compound & space group & method & remark & result \\
\hline
CsKCoH3 & P-1 & r²SCAN & the magnetic order is undecided & largest atomic magnetic moment 1.56 μ_B; magnetization 0.14 T; magnitude of the spin polarisation P at the Fermi energy 100 %; magnetic energy difference ΔE = E$_{other}$ − E$_{FM}$ (lowest-energy other order) 0.0 meV per magnetic atom \\
Al$_2$NbTi$_2$ & Immm & r²SCAN & - & calculated band gap 0.0 eV \\